Calculated properties

vacancy-ordered double perovskite Rb2SeBr6 (-1.2% [111] uniaxial strain) was studied in HSE, where its mean atomic volume equals 34.2 A^3/atom.
Within r²SCAN, hexagonal Ti3Ni2Ga3 (P-62m) is found to have a mean atomic volume of 14.4 A^3/atom.
monoclinic C2P2O6S2 (C2/c) (at 6 GPa) was studied in HSE06+D3(BJ), where its mean atomic volume equals 12.4 A^3/atom.
Within PET-OMat-S (machine-learned potential), orthorhombic CaIrP (Pmc21) is found to have a mean atomic volume of 19.7 A^3/atom.
orthorhombic Pd3Cu3Ga2 (Pmmm) was studied in GGA-PBEsol, where its mean atomic volume equals 13.2 A^3/atom.
Within rVV10, monoclinic Bi4SSeTe4 (Cm) is found to have a mean atomic volume of 33.3 A^3/atom.
tetragonal V5Pd (P4/mmm) (+1.6% (001) biaxial strain) was studied in CHGNet 0.3.0 (machine-learned potential), where its mean atomic volume equals 14.0 A^3/atom.
tetragonal MnIr2Al3 (P4/mmm) was studied in MACE-MPA-0 (machine-learned potential), where its mean atomic volume equals 13.3 A^3/atom.
rhombohedral Co3Al2 (R-3m) (-0.8% [0001] uniaxial strain) was studied in GGA-PBEsol, where its mean atomic volume equals 12.3 A^3/atom.
Within GGA-PBEsol, U2Ta (P6/mmm) is found to have a mean atomic volume of 18.6 A^3/atom.
orthorhombic Mg6Pd2AlGa (Pmm2) was studied in SevenNet-0 (machine-learned potential) (remark: doubtful: it relaxed to a cell whose proportions differ from the given one's by over 8%), where its mean atomic volume equals 19.5 A^3/atom.
Cu2Ag7 (P-31m) (at 3 GPa) was studied in GGA-PBEsol, where its mean atomic volume equals 15.2 A^3/atom.